First-principles data

low-density a-InGaZnO4 model with ρ = 4.75 g·cm⁻³, O atom (bonded to 1 In and 2 Ga; 3.91 Å from the defect) at an O vacancy holding one H (charge +1; as H on metal; the missing O was bonded to 2 In and 1 Ga; nearest metals Ga at 1.7 Å, In at 2.1 Å, Zn at 3.3 Å, In at 3.4 Å and In at 3.6 Å)
functional: r2SCAN meta-GGA
remark: not checked against measurements; a learned potential made the glass; includes a lasting rearrangement of the glass; without the cell's charged background, about 0.2 eV higher per unit of positive charge; with the core hole its sign may differ
initial-state chemical shift of the O 1s binding energy from its mean in the defect-free film: -0.33 eV
defect-induced initial-state shift in the O 1s binding energy of the same atom: -0.30 eV